Q: What does HISS give for the HfZr₅In₄ (110) surface [P4/mmm, #123] (t_film = 6.6 Å)?
A: The WF is 4.0 eV.

Task: estimate the PBEsol result for the Au₄Cu₅Zn (010) surface [C2/m, #12] (t_film = 3.9 Å).
Answer: WF 5.0 eV

Task: estimate the LDA+SOC result for the MnPt₂Cu₆ (100) surface [C2/m, #12] (t_film = 5.3 Å) (remark: not the ground state).
Answer: WF 4.6 eV

Task: estimate the r2SCAN+SOC result for the TiTa (100) surface [P4/nmm, #129] (t_film = 14.7 Å).
Answer: WF 3.5 eV

Task: estimate the LDA result for the ZrTiMo₂C₄ (010) surface [C2/m, #12] (t_film = 6.2 Å).
Answer: WF 4.2 eV

Task: estimate the r2SCAN result for the (100) surface of Hf2Nb2CN2 [Imm2] (4.4 Å film).
Answer: WF 3.1 eV

Task: estimate the r2SCAN result for the (11-20) surface of SrPtAl2 [R-3m] (4.3 Å film).
Answer: WF 2.8 eV

Q: What does PBEsol give for a (101)-oriented film of Nb₄CrSi₃ (approx. thickness 9 Å, Ta instead of the outermost Nb)?
A: The WF is 4.3 eV.

Q: What does HISS give for the (101) surface of Sr2Cu [I4/mcm] (10.3 Å film) (remark: doubtful: the cells may differ in a second way, such as a distortion that only some of them made, so their differences needn't come from the stated change)?
A: The WF is 2.5 eV.

Task: estimate the r2SCAN result for the (100) surface of V10Co [C2/m] (10.4 Å film).
Answer: WF 3.6 eV

Q: What does HSE06 give for the Au₂Ga₂Sb (0001) surface [P6₃/mmc, #194] (t_film = 12.8 Å)?
A: The WF is 4.2 eV.

Q: What does PBEsol give for the LaScNi₂Si₂ (112̄0) surface [P3̄m1, #164] (t_film = 4.1 Å)?
A: The WF is 3.5 eV.

Task: estimate the HSE06 result for a sheet of CoSe [R-3m] (2 layers).
Answer: WF 4.5 eV

Q: What does PBEsol give for the Nb₃Au (110) surface [P4/mmm, #123] (t_film = 11.9 Å)?
A: The WF is 4.5 eV.

Task: estimate the r2SCAN result for the Y₂ZrZn₃ (101̄0) surface [P3̄m1, #164] (t_film = 8.4 Å).
Answer: WF 3.1 eV

Task: estimate the r2SCAN result for a neutral missing Te atom (site 3 of 3) in a sheet of Ta₂Te₃ (30-atom host supercell).
Answer: WF 4.4 eV

Q: What does r2SCAN+D3(BJ) give for P substituting for Te (site 2 of 3) in a sheet of Hf₂TaS₃Te₃ (1 in every 9 substituted)?
A: The WF is 4.8 eV.

Q: What does MVS give for the Hf₂RuAu₆ (001) surface [C2/m, #12] (t_film = 18.5 Å)?
A: The WF is 4.4 eV.

Q: What does BEEF-vdW give for the MgMn₂Rh₃ (101) surface [P4/mmm, #123] (t_film = 11.4 Å)?
A: The WF is 4.3 eV.

Q: What does PBEsol give for the RhNiP (101̄0) surface [P6̄2m, #189] (t_film = 15.3 Å)?
A: The WF is 5.0 eV.

Task: estimate the PBEsol result for a (101)-oriented film of Ta₄GeSi (with a thickness of about 8 Å).
Answer: WF 4.1 eV

Q: What does HSE06 give for the MgYAu₄Zn₂ (112̄0) surface [R3̄m, #166] (t_film = 9.0 Å)?
A: The WF is 4.3 eV.

Q: What does r2SCAN+SOC give for the (010) surface of Rh2AsBi [P21/c] (9.8 Å film)?
A: The WF is 4.5 eV.

Task: estimate the HSE06 result for the HgSn₃SbP (010) surface [P2₁/m, #11] (t_film = 7.9 Å) (remark: doubtful: this k-mesh is coarse for a metal).
Answer: WF 4.3 eV